First-principles data

Q: What does r2SCAN meta-GGA give for Ag4KF7 [Cm]?
A: The electron effective mass is 10.00 electron masses.

Task: estimate the r²SCAN+rVV10 result for Cs4AuCl3 [Cmmm].
Answer: distance to the next valence band 0.98 eV

Task: estimate the r²SCAN+U shifted to the HSE06 gap result for CrFe4Li3O8 [C2/m].
Answer: calculated onset above band gap 0.22 eV, onset of direct absorption at 10 per μm 1.43 eV, direct absorption at 589 nm 0.043 per μm and efficiency of an ideal solar cell 0.5 μm thick by direct absorption 18.2 %

Q: What does r2SCAN meta-GGA give for ScHf2Ge2 [P4/mbm]?
A: The plasma frequency is 2.55 eV, the rms Fermi velocity is 2.91 ×10⁵ m/s, the resistivity times mean free path is 23.8 ×10⁻¹⁶ Ω m², the lowest plasma frequency is 2.38 eV, the highest plasma frequency is 2.85 eV and the resistivity times mean free path along best axis is 19.1 ×10⁻¹⁶ Ω m².